compound & space group & case & functional & result \\
\hline
C16H10ZnN4O2 & P-1 & - & HSE06+D3(BJ) & theoretical min. direct gap 3.482 eV; hole effective mass (harmonic mean over directions) 2.423 m_e \\
Ag3Na3As2 & R-3m & same cell size and shape as Na3Ag3Sb2 & GW (G0W0@r²SCAN) & theoretical min. direct gap 1.079 eV; median photon energy of the optical transitions 2.849 eV \\
Ag3Na2RbP2 & R-3m & - & hybrid DFT (HSE06) & theoretical min. direct gap 1.369 eV; hole effective mass (harmonic mean over directions) 0.358 m_e \\
PdZnC4N4 & P42/mcm & at 3 GPa & hybrid DFT (HSE06) & theoretical min. direct gap 5.383 eV \\
ordered Ge0.75Si0.25 & P21/m & biaxially strained by -1% in the (001) plane & MS2 & theoretical min. direct gap 0.314 eV \\
Mg3SnSe2Te2 & R3m & +2.4% biaxial strain in the (11-20) plane, other dimensions held & hybrid DFT (HSE06) & theoretical min. direct gap 1.687 eV \\
BiCN2F & Cmcm & - & DFT (LDA) & theoretical min. direct gap 1.424 eV \\
Cd2Hg3S5 & R3m & - & DFT (r2SCAN) & theoretical min. direct gap 0.315 eV \\